Simulation summary

Crystal  Space group  Theory  Remark  Result
Y2GaP3 (yttrium gallium phosphide)  P3m1  r²SCAN+rVV10  the magnetic order is undecided  net moment 0.01 μB/atom
NiFe2Cl6 (nickel iron chloride)  C2/c  r²SCAN+U+rVV10  -  density 3.36 g/cm³; energy above competing phases 2 meV/atom
NaLi2Ti3H3F18  P1  r²SCAN0  -  calculated least direct gap 7.99 eV; density 2.57 g/cm³; energy above competing phases 43 meV/atom
La4O5 (lanthanum oxide)  P-3m1  r2SCAN  the magnetic order is undecided  largest atomic moment 0.16 μB; magnetisation 0.00 T; size of the spin polarisation at Fermi level 37 %